- monoclinic Al2Bi5O12 (C2/m, #12): r2SCAN meta-GGA formation energy per atom -1.67 eV atom⁻¹